Task: estimate the GGA-PBE result for Ga3AlPAs3 [Cm].
Answer: cell length a 13.33 angstrom, unit-cell parameter b 4.020 angstrom, lattice parameter c 6.961 angstrom, crystal density 4.449 g/cm3, mean nearest-neighbor separation 2.437 angstrom and lattice angle β of the conventional cell 100.0 degrees